Computed values

Formula & Space group & Method & V$_{zz}$ at the La nucleus [×10²¹ V/m²] & EFG asymmetry parameter η at the La site & Magnitude of the La quadrupole coupling constant [MHz] & Highest-frequency La NQR line [MHz] & V$_{zz}$ at the Ru nucleus [×10²¹ V/m²] & EFG asymmetry parameter η at the Ru site \\
\hline
Al$_3$RuLa$_3$Si$_2$ & P$\bar{6}$2m, #189 & r2SCAN meta-GGA & 5.63 & 0.46 & 28.0 & 5.87 & -4.97 & 0.00 \\